DFT results

At the r2SCAN+rVV10 level, Si3BP5 (space group C222, #21) shows a net magnetic moment μ of 0.0 μ_B/atom.
According to r2SCAN, Ti4MnC5 (space group I4/m) has a net magnetic moment μ of 0.0 μ_B/atom.
At the r2SCAN level, BeFeN2 (space group I-42d, #122) shows a net magnetic moment μ of 0.0 μ_B/atom.
At the r2SCAN level, ZrWO4 (space group P21/c, #14) shows a net magnetic moment μ of 0.0 μ_B/atom.
According to r2SCAN, MgTi3B (space group Pm-3m, #221) has a net magnetic moment μ of 0.0 μ_B/atom.
According to r2SCAN, SnGe2Si (space group Pca21) has a net magnetic moment μ of 0.0 μ_B/atom.
According to HSE06+D3, C28H2O10N28S4 (space group C2/m, #12) has a net magnetic moment μ of 0.0 μ_B/atom.
According to PBEsol, Hf2Mn3Al (space group P63/mmc, #194) has a net magnetic moment μ of 0.0 μ_B/atom.